crystal; symmetry; method; rigidity modulus [GPa]; Young's modulus of elasticity [GPa]
LiAl2V3O8; R-3m; r2SCAN; 94; 243